Simulation summary

Compound	Space group	System	Method	Result
UCu₂As₂	P3̄m1, no. 164	substitutional P on the As site (PAs), substitution level 1/18	DFT (PBEsol)	density of states within about 0.4 eV of the Fermi level 1.013 states/eV per atom; spin polarisation near the Fermi level 90.79 %; net spin moment of the cell 18 μB; largest spin moment on one atom 1.835 μB
Nb₆SnS₈	P3̄, no. 147	-	GFN1-xTB (tight binding)	density of states within about 0.4 eV of the Fermi level 0.950 states/eV per atom
NbPt	P4/mmm, no. 123	-	HSE06 hybrid DFT	density of states within about 0.4 eV of the Fermi level 0.434 states/eV per atom
Pd2AuSnSb	P3m1	Ga substituting for Sn, 1 in 6	HSE06 hybrid DFT	density of states within about 0.4 eV of the Fermi level 0.288 states/eV per atom
V5Al2C3	R-3m	neutral C interstitial, 40-atom cell	v2-sregTM	density of states within about 0.4 eV of the Fermi level 0.531 states/eV per atom
BaCoGa₄	Pmma, no. 51	-	DFT (PBEsol)	density of states within about 0.4 eV of the Fermi level 0.465 states/eV per atom
Nb6CP2	C2/m	neutral Nb vacancy (3-fold site), 27-atom cell	optB88-vdW	density of states within about 0.4 eV of the Fermi level 0.544 states/eV per atom
CaMg₂LaAg₄	R3̄m, no. 166	neutral vacant La site (VLa), 32-atom supercell	DFT (PBEsol)	density of states within about 0.4 eV of the Fermi level 0.533 states/eV per atom